Simulation summary

Calculations on Th2IrI2 (space group #166) with r2SCAN+rVV10 yield a density of 8.99 g/cm³, an energy above competing phases of -94 meV/atom, a cohesive energy of 5.93 eV/atom and a states at Fermi level of 0.53 per eV per atom.
With PBE, we obtain for Li2MgSiS4 (space group #31) a density of 1.97 g/cm³, an energy above competing phases of -19 meV/atom and a cohesive energy of 3.87 eV/atom.